diffusion of V_Ir along the Σ3 (111) symmetric tilt grain boundary with a [1-10] tilt axis in CsCl-type IrAl by GGA-PBEsol (remark: not checked against measurements) => E_seg relative to the same defect in bulk IrAl (negative = bound) 1.22 eV
α-cristobalite SiO2(101) slab with single (Q3) silanols at a coverage of 4.9 nm⁻², C atom (in C7H9Mn; bonded to 3 H and C) of the adsorbed product of the step O-H* + Mn(EtCp)2 → O-Mn(EtCp)* + EtCpH, adsorbate coverage of 0.61 per nm² by HSE06 ΔSCF on r²SCAN+rVV10 geometries (remark: not checked against measurements; the free molecule's spin state is unsure; the product may have lower forms) => C 1s BE shift from C with 4 bonded H neighbors in CH4 vapor -1.03 eV
ordered Hf0.5Zr0.5O2 (No. 7), complex formed by a La substitutional on Zr and an O vacancy, O site, 1 Hf + 2 Zr neighbours at a mean 2.11 Å, net moment 1 μB at charge +2 and 0 μB at charge +1 by DD-r²SCAN + one-dimensional multiphonon theory with HSE06 coupling (remark: the host also self-traps holes; from an extrapolated curve; such values missed their lab check badly, and real capture can be far faster) => hole-capture cross section of the +1 charge state at 300 K, direct multiphonon process 2.3e-16 cm²
adsorbate-free Ir(111), surface Ir atom (bonded to 9 Ir, and to C and Co of the adsorbate; 0.3 Å above the adsorbate-free surface's top heavy atom; one of 2 alike) beside reacted dicobalt hexacarbonyl tert-butylacetylene (split into C10H9Co2O4 (on Ir), 2 × CO (on Ir) and H (on Ir)), adsorbate coverage of 0.63 per nm² by r²SCAN on r²SCAN+rVV10 geometries (remark: other products may be lower) => ground-state Bader charge of Ir 0.06 e, Bader atomic charge q(Ir) in the core-hole final state, hole charge counted -0.08 e
amorphous oxide with a metal composition of In:Ga:Zn = 3:1:1, In atom (bonded to 6 O; 3.74 Å from the defect) at an O vacancy (charge +2; the missing O was bonded to 2 In, 1 Ga and 1 Zn; nearest metals Zn at 2.3 Å, In at 2.5 Å, In at 2.7 Å, Ga at 2.9 Å and In at 3.1 Å) by r²SCAN (remark: not checked against measurements; a learned potential made the glass; without the cell's charged background, about 0.2 eV higher per unit of positive charge; with the core hole its sign may differ) => initial-state ΔBE(In 1s) vs. the In mean in the defect-free film 0.18 eV, initial-state indium 1s core-electron binding energy minus that of the same atom without the defect 0.38 eV
HI adsorbed on the (111) surface of Rh precovered with 2.5 Me-amd per nm², 1.57 nm² cell, Me-amd: N,N'-dimethylacetamidinate by RPBE//rev-vdW-DF2 (remark: the same calculation in rev-vdW-DF2 missed its lab check on clean surfaces) => adsorbate binding energy (negative = attractive) 0.26 eV
a single Sb adatom on 4H-SiC(0001), with one H on each top Si atom by transition-state theory on r²SCAN+rVV10 (remark: this method missed its lab check on barriers; it may desorb before it hops; it has partly or wholly broken a bond of the surface) => per-path rate constant for hopping in the lowest-barrier direction at 25 °C 1.5e-15 s⁻¹, per-path rate constant for hopping in the lowest-barrier direction at 100 °C 7.7e-10 s⁻¹, per-path rate constant for hopping in the lowest-barrier direction at 250 °C 0.0025 s⁻¹, per-path rate constant for hopping in the lowest-barrier direction at 400 °C 10 s⁻¹
amorphous In-Ga-Zn oxide (In:Ga:Zn = 3:2:1), Ga atom (bonded to 4 O; 3.17 Å from the defect) at interstitial H (charge -1; as H on metal; nearest metals In at 1.8 Å, In at 1.9 Å, Zn at 3.0 Å, In at 3.2 Å and Ga at 3.2 Å) by HSE06 on r²SCAN geometries (remark: such values missed their lab check; a learned potential made the glass; usually not the lowest form at this charge; includes a lasting rearrangement of the glass) => ⁷¹Ga C_Q -16.8 MHz
clean InN(0001) 2x2, In adatom model, neutral Sn atom on In's site, surface supercell of 1.30 nm² by rev-vdW-DF2//r²SCAN+rVV10 (remark: r2SCAN+rVV10 missed its lab check; its electronic state is in doubt; the polar slab has an unscreened field) => segregation energy to a threefold site of the outermost atomic layer from the fifth (negative values favor segregation) 0.08 eV
amorphous oxide with a metal composition of In:Ga:Zn = 3:1:2, In atom (bonded to 6 O; 2.68 Å from the defect) at interstitial H (charge +1; as a hydroxyl; nearest metals Ga at 2.3 Å, In at 2.7 Å, In at 2.7 Å, In at 2.9 Å and In at 2.9 Å) by LAK on r²SCAN geometries (remark: such values missed their lab check, which had only other elements; a learned potential made the glass; includes a lasting rearrangement of the glass) => ¹¹⁵In C_Q 200 MHz
a-Ga-Zn-O (cation ratio Ga:Zn = 1:2), O atom (bonded to 2 Ga and 1 Zn; to 2 Ga and 2 Zn without the defect; 3.25 Å from the defect) at an O vacancy (charge +2; the missing O was bonded to 1 Ga and 2 Zn; nearest metals Zn at 1.9 Å, Ga at 2.2 Å, Zn at 2.6 Å, Ga at 3.2 Å and Ga at 3.9 Å) by r²SCAN (remark: such values missed their lab check; a learned potential made the glass; includes a lasting rearrangement of the glass) => ¹⁷O QCC (C_Q) 5.60 MHz, asymmetry parameter of the nuclear quadrupole interaction 0.68
N vacancy with added H near the Si3N4/Si(001) interface, z = 0.3 Å into amorphous Si3N4, with z = 0 at interface 1 by HISS (remark: one site in one model; the defect moves or rebonds away from this site; includes a wider rearrangement of the stack; its depth differs with its charge; not checked against measurements) => hydrogen binding energy referenced to the free atom for a Fermi level at the silicon conduction band edge (positive when bound) 1.83 eV
second transition state in the aqueous cleavage of the Si-Si bond of SiH(OSiH3)2-SiH3 (a cluster model of silicon's native oxide) by water (helped by H3PO4), 3 further explicit waters, etchant at 1 mol/L, associative path; at this point: Si-Si breaks and 2 H transfers by ωB97M-V/SMD//B3LYP-D4 => Wiberg index of the scissile Si–Si bond to the leaving group 0.29, IAO partial charge of the central Si 1.56 e, net atomic charge of the leaving Si from IAO population analysis -0.22 e
the gas-phase ligand exchange MoOF4 + SiCl4 → MoOClF3 + SiCl3F by ωB97M-V//ωB97X-D3(BJ) => transmission coefficient κ (Eckart tunneling, highest TS, 100 °C) 1, transmission coefficient κ (Eckart tunneling, highest TS, 200 °C) 1, transmission coefficient κ (Eckart tunneling, highest TS, 300 °C) 1, transmission coefficient κ (Eckart tunneling, highest TS, 400 °C) 1
single interstitial Ti atom in a-Si3N4, charge +3, Fermi level at the gap centre, ⟨lowest-energy site⟩ averaged over the simulation cells by r²SCAN (remark: not checked against measurements; a learned potential made the glass; the guest binds to a flaw of the glass in some cells) => dissolution energy relative to bulk Ti 1.06 eV, solution energy relative to a free titanium atom -3.58 eV
[Hf(H3SiO4)2(OH)4]²⁻(aq), octahedral, singlet, ligand bound by 2 O, protonated at O ×6; ligand, in any protonation state: silicate by B3LYP-D4/C-PCM with no outer waters => min. Hf–O bond length (ligand O) 2.114 Å, longest Hf–O(L) distance 2.157 Å, shortest hafnium–hydroxide bond length 2.061 Å, greatest hafnium–oxygen distance to coordinated OH⁻ 2.195 Å
Si2CN4 (Aea2), interstitial Cu, with the pure elements as reservoirs by rev-vdW-DF2 with HSE06 band edges (remark: a lower state may be missing; not checked against measurements) => defect formation energy E^f for a mid-gap Fermi level 2.11 eV, energetically most favorable charge state, Fermi level halfway between VBM and CBM 1 e
amorphous In-Ga-Zn oxide (In:Ga:Zn = 4:1:1), O atom (bonded to 3 In and 1 Zn; 3.34 Å from the defect) at an O vacancy (charge +2; the missing O was bonded to 4 In; nearest metals In at 2.0 Å, In at 2.3 Å, In at 2.5 Å, In at 2.6 Å and In at 3.1 Å) by r²SCAN (remark: not checked against measurements; a learned potential made the glass; includes a lasting rearrangement of the glass; without the cell's charged background, about 0.2 eV higher per unit of positive charge; with the core hole its sign may differ) => initial-state ΔBE(O 1s) vs. the O mean in the defect-free film 0.29 eV, initial-state oxygen 1s core-electron binding energy minus that of the same atom without the defect 0.16 eV
surface reaction CHCCHCHCO_ads → CHCHCCH_ads + CO_ads over Pt(111) by harmonic transition-state theory on r²SCAN+rVV10//rev-vdW-DF2 (remark: the same calculation in rev-vdW-DF2 missed its lab check on barriers) => decadic logarithm of the forward rate coefficient in s⁻¹ at 200 °C 5.7, decadic logarithm of the forward rate coefficient in s⁻¹ at 300 °C 7.1, decadic logarithm of the forward rate coefficient in s⁻¹ at 400 °C 8.1, log10 of the reverse rate coefficient in s⁻¹ per surface site at 300 °C, for unit coverages of the reacting species 1.2
P in place of Co at the CoSi(001) (B20)/TaN(0001) (WC-type, Ta-terminated) coincidence interface, solute coverage 1 atom per 1.54 nm², 8:21 coincidence cell, 0° rotation, TaN strained -0.5% and -1.5% by r²SCAN (remark: not checked against measurements; an idealized interface, with no sites tried inside the TaN; r2SCAN probably overstates its magnetism; a lower, rearranged form isn't counted; the host has moments that may be an artifact; the interface was relaxed in a higher electronic state; the solute relaxes over 1 Å off that site) => solute binding energy at the most stable site relative to a substitutional site in bulk CoSi, negative if bound -2.91 eV
rutile GeO2 (No. 136), complex formed by a Ga substitutional on Ge and a Si substitutional on Ge, charge 0, spin 1/2, about Cs symmetry, nucleus: O with 3 Ge at 1.86 to 1.92 Å, 2.6 Å from the atom with the most spin, mean of 2 alike by PBEsol on HSE06 geometries => ¹⁷O isotropic hyperfine coupling constant -1.14 MHz, axial component of the ¹⁷O hyperfine tensor, (A∥ − A_iso)/2 -5.09 MHz, quadrupolar coupling constant χ of oxygen-17 7.36 MHz, site spin magnetisation (Voronoi-cell integration) 0.029 electrons
a 5-atom Pd cluster on hydroxylated monoclinic HfO2(-111), with 2.3 terminal OH and 2.3 bridging OH per nm², lowest flat-lying form by r²SCAN+rVV10 => d_min(Pd-Pd) in the cluster 2.54 Å, minimum distance to surface O atoms 2.10 Å, Q_Bader of the cluster 0.03 e, ms of the cluster (Hirshfeld, net) 0.1 μB, E_adh, frozen free-cluster reference (positive = bound) 5.20 eV
amorphous oxide with a metal composition of In:Ga:Zn = 1:4:1, Ga atom (with a share of the trapped electrons; neighbours O at 1.93, 1.95 and 2.14 Å; H at 1.80 Å; nearest metal Ga at 2.47 Å; 1.28 Å from the defect) at an O vacancy holding one H (charge -1; as H on metal; the missing O was bonded to 2 Ga and 1 Zn; nearest metals Ga at 1.3 Å, Ga at 1.7 Å, Zn at 2.1 Å, Ga at 3.0 Å and Ga at 3.5 Å) by HSE06 on r²SCAN geometries (remark: such values missed their lab check; a learned potential made the glass; metals trap two of the electrons, and in HSE06 such forms are almost never as stable as charge +1) => ⁷¹Ga C_Q 11.9 MHz, asymmetry parameter of the nuclear quadrupole interaction 0.56
SiGe (F-43m) with O on 1.56% of the Si sites (3.7×10²⁰ cm⁻³), ordered alloy, periodic array of neutral dopants, at the undoped r2SCAN lattice, lowest competing form, site symmetry mm2 by r²SCAN (remark: not checked against measurements) => ΔE relative to the most stable form with 3m site symmetry 0.03 eV, average O nearest-neighbor distance 2.343 Å, shortest distance from O to an atom in its first coordination shell 1.899 Å, max. O NN distance 2.788 Å, O displacement from the substitutional site 0.69 Å